Hf on B's site in free-standing monolayer h-BN by r²SCAN+rVV10 -> most stable charge with Fermi level in mid gap 0.00 e